GGA-PBEsol predicts that K₃TaSb₂O₉ (Cmmm, no. 65) has an average volume per atom of 12.6 Å³ per atom.

r²SCAN predicts that a silver-on-zinc substitution in LiZn₃ (P6₃/mmc, no. 194) (with 5.56% silver) (remark: doubtful: the k-mesh, or the interpolation on it, may be too coarse) has a density of states within about 0.4 eV of the Fermi energy of 0.221 states/eV per atom.

GGA-PBE gives a neutral N vacancy (site 1 of 3) in HfZrTiN3 (Imm2) (30-atom cell) a density of states within about 0.4 eV of the Fermi energy of 0.422 states/eV per atom.

GGA-PBEsol predicts that HfZrTi₂O₈ (I4̄, no. 82) has an average volume per atom of 10.5 Å³ per atom.

LDA predicts that perovskite LaLuO₃ (100) (5.9 Å thick film) has a mean NN distance of 2.124 Å, a vertical distance between the film's topmost and bottommost nuclei of 4.668 Å and a minimum atomic pair distance r_min of 2.042 Å.

GGA-PBE gives NaLiPt4 (F-43m) (remark: doubtful) a density of states within about 0.4 eV of the Fermi energy of 0.408 states/eV per atom.

HSE gives neutral antisite lead on the calcium sublattice in CaPbTe₂ (P4/mmm, no. 123) (simulation box of 32 atoms) (remark: doubtful) a computed maximum gap around the Fermi energy of 1.587 eV.

When Si0.5Ge0.5 (alloy, amorphous) is measured, the optical gap is 1.45 eV (film, hydrogenated a-Si,Ge:H, about 50 at.% Ge, glow discharge, Tauc plot). GFN1-xTB (tight binding) predicts that SiGe (R3̄m, no. 166) has a computed maximum gap around the Fermi energy of 0.302 eV and a computed energy gap between occupied and unoccupied states of 0.302 eV.